Simulation summary

A substitutional In impurity at the W site in 2H-WSe2 was studied in HSE06, where its nearest-neighbor In-Se distance (charge state 0) equals 2.65 Å, its In off-site displacement, q = 0 equals 0.10 Å, its nearest-neighbor In-Se distance (charge state -1) equals 2.65 Å, its In off-site displacement, q = -1 equals 0.07 Å, its nearest-neighbor In-Se distance (charge state -2) equals 2.62 Å and its In off-site displacement, q = -2 equals 0.10 Å.